Computed values

Q: What does PBEsol+DMFT give for Se-site Te (site 2 of 7) in ordered VPtS0.5Se3.5 in Pm (1 in 14)?
A: The largest lasting moment of a d shell in the paramagnet is 1.100 μB and the largest instantaneous moment of a d shell is 2.020 μB.

Q: What does PBEsol+DMFT give for MnRh2Ga in Fm-3m?
A: The largest lasting moment of a d shell in the paramagnet is 3.891 μB and the largest instantaneous moment of a d shell is 4.010 μB.

Q: What does PBEsol+DMFT give for tantalum titanium iron arsenide (Ta2TiFe3As3) in Amm2?
A: The largest lasting moment of a d shell in the paramagnet is 0.548 μB, the largest instantaneous moment of a d shell is 1.800 μB and the mass enhancement of the quasiparticles is 1.705.

Task: estimate the PBEsol+DMFT result for Er4Co4BC3 in Fmmm.
Answer: largest lasting moment of a d shell in the paramagnet 0.733 μB, largest instantaneous moment of a d shell 1.550 μB and mass enhancement of the quasiparticles 2.276

Q: What does PBEsol+DMFT give for the (0001) surface plane of Co-Ni-Al compound CoNi2Al2 in R-3m (9.7 Å film)?
A: The largest lasting moment of a d shell in the paramagnet is 0.291 μB, the largest instantaneous moment of a d shell is 1.397 μB and the mass enhancement of the quasiparticles is 1.585.

Task: estimate the PBEsol+DMFT result for the (110) surface of Co2Pt2NiAl in P4mm (3.8 Å film).
Answer: largest lasting moment of a d shell in the paramagnet 1.887 μB and largest instantaneous moment of a d shell 2.010 μB

Q: What does PBEsol+DMFT give for the (100) surface plane of Mn-Co compound Mn5Co in Cmmm (3.5 Å film)?
A: The largest lasting moment of a d shell in the paramagnet is 3.826 μB and the largest instantaneous moment of a d shell is 3.917 μB.

Task: estimate the PBEsol+DMFT result for trirutile Ta2VO6 (remark: not the ground state).
Answer: largest lasting moment of a d shell in the paramagnet 2.893 μB and largest instantaneous moment of a d shell 2.995 μB

Q: What does PBEsol+DMFT give for SrV3O7 in Pmmn?
A: The largest lasting moment of a d shell in the paramagnet is 1.019 μB and the largest instantaneous moment of a d shell is 1.603 μB.

Q: What does PBEsol+DMFT give for a neutral Sr vacancy in BaSrFe2O6 in P4/mmm (40-atom cell)?
A: The largest lasting moment of a d shell in the paramagnet is 3.585 μB and the largest instantaneous moment of a d shell is 3.772 μB.

Q: What does PBEsol+DMFT give for copper gold oxide (CuAuO2) in P63/mmc?
A: The largest lasting moment of a d shell in the paramagnet is 0.676 μB, the largest instantaneous moment of a d shell is 0.972 μB and the mass enhancement of the quasiparticles is 2.490.

Q: What does PBEsol+DMFT give for iron aluminum silicide (Fe3Al2Si) in P63/mmc?
A: The largest lasting moment of a d shell in the paramagnet is 1.080 μB, the largest instantaneous moment of a d shell is 1.958 μB and the mass enhancement of the quasiparticles is 2.808.

Task: estimate the PBEsol+DMFT result for Zn-site Ru in chalcopyrite-type zinc silicon diphosphide (25% Ru).
Answer: largest lasting moment of a d shell in the paramagnet 0.264 μB and largest instantaneous moment of a d shell 1.402 μB

Q: What does PBEsol+DMFT give for a neutral B vacancy defect in iron palladium aluminum boride (Fe2PdAl2B2) in Cmmm (35-atom cell)?
A: The largest lasting moment of a d shell in the paramagnet is 0.707 μB and the largest instantaneous moment of a d shell is 1.776 μB.

Task: estimate the PBEsol+DMFT result for a neutral Se-on-Mn antisite defect in lithium zirconium manganese selenide (LiZrMn2Se6) in P-3m1 (30-atom cell).
Answer: largest lasting moment of a d shell in the paramagnet 3.834 μB and largest instantaneous moment of a d shell 3.970 μB

Q: What does PBEsol+DMFT give for Fe-site Sb in iron monoboride (FeB) in Cmcm (1 in 12)?
A: The largest lasting moment of a d shell in the paramagnet is 1.043 μB and the largest instantaneous moment of a d shell is 1.961 μB.

Task: estimate the PBEsol+DMFT result for the (101) surface of YV2Al4 in I4/mmm (8.2 Å film).
Answer: largest lasting moment of a d shell in the paramagnet 0.953 μB, largest instantaneous moment of a d shell 2.166 μB and mass enhancement of the quasiparticles 1.527

Task: estimate the PBEsol+DMFT result for Ti3Cu4In in P4/mmm.
Answer: largest lasting moment of a d shell in the paramagnet 0.716 μB and largest instantaneous moment of a d shell 1.757 μB

Q: What does PBEsol+DMFT give for the (100) surface of Co2B in I4/mcm (4.9 Å film)?
A: The largest lasting moment of a d shell in the paramagnet is 1.037 μB, the largest instantaneous moment of a d shell is 1.626 μB and the mass enhancement of the quasiparticles is 2.544.

Task: estimate the PBEsol+DMFT result for the Fe-Pd compound Fe4Pd5 in I4/mmm.
Answer: largest lasting moment of a d shell in the paramagnet 2.793 μB and largest instantaneous moment of a d shell 2.940 μB

Q: What does PBEsol+DMFT give for barium palladium tin antimonide (BaPd2SnSb) in P4/nmm?
A: The largest lasting moment of a d shell in the paramagnet is 0.025 μB, the largest instantaneous moment of a d shell is 0.665 μB and the mass enhancement of the quasiparticles is 1.012.

Q: What does PBEsol+DMFT give for the Rh-Co-Al compound Rh2CoAl in P3m1?
A: The largest lasting moment of a d shell in the paramagnet is 0.548 μB, the largest instantaneous moment of a d shell is 1.548 μB and the mass enhancement of the quasiparticles is 1.588.

Q: What does PBEsol+DMFT give for manganese cobalt germanide (MnCoGe) in Pnma?
A: The largest lasting moment of a d shell in the paramagnet is 2.972 μB and the largest instantaneous moment of a d shell is 3.253 μB.

Q: What does PBEsol+DMFT give for the (11-20) NiGeO3 surface in R-3 (4.9 Å film)?
A: The largest lasting moment of a d shell in the paramagnet is 1.899 μB and the largest instantaneous moment of a d shell is 1.929 μB.

Q: What does PBEsol+DMFT give for a neutral Mn-on-Hf antisite defect (14-fold site) in hafnium manganese arsenide (Hf6MnAs2) in P31m (27-atom cell)?
A: The largest lasting moment of a d shell in the paramagnet is 1.828 μB and the largest instantaneous moment of a d shell is 2.624 μB.

Task: estimate the PBEsol+DMFT result for a neutral Mn vacancy defect in manganese fluorotitanate (MnTiF6) in Fm-3m (32-atom cell) (remark: doubtful: the run may have ended in a false, metastable or unconverged electronic or spin state).
Answer: largest lasting moment of a d shell in the paramagnet 3.935 μB and largest instantaneous moment of a d shell 3.971 μB

Q: What does PBEsol+DMFT give for the (110) surface of TiW2Mn in F-43m (8.6 Å film)?
A: The largest lasting moment of a d shell in the paramagnet is 1.726 μB, the largest instantaneous moment of a d shell is 2.636 μB and the mass enhancement of the quasiparticles is 1.764.

Task: estimate the PBEsol+DMFT result for titanium vanadium selenide (Ti2VSe6) in C2/m.
Answer: largest lasting moment of a d shell in the paramagnet 1.077 μB, largest instantaneous moment of a d shell 2.028 μB and mass enhancement of the quasiparticles 1.779

Task: estimate the PBEsol+DMFT result for copper titanium chromium sulfide (Cu2Ti3CrS8) in R-3m (remark: not the ground state).
Answer: largest lasting moment of a d shell in the paramagnet 3.150 μB and largest instantaneous moment of a d shell 3.382 μB

Task: estimate the PBEsol+DMFT result for BaRhSbO6 in P312.
Answer: largest lasting moment of a d shell in the paramagnet 1.334 μB and largest instantaneous moment of a d shell 1.845 μB

Q: What does PBEsol+DMFT give for iron silicide (Fe11Si5) in Pm-3m?
A: The largest lasting moment of a d shell in the paramagnet is 2.347 μB and the largest instantaneous moment of a d shell is 2.609 μB.

Q: What does PBEsol+DMFT give for calcium chromium tantalum oxide (Ca2CrTaO6) in C2/m (remark: not the ground state)?
A: The largest lasting moment of a d shell in the paramagnet is 2.897 μB and the largest instantaneous moment of a d shell is 3.044 μB.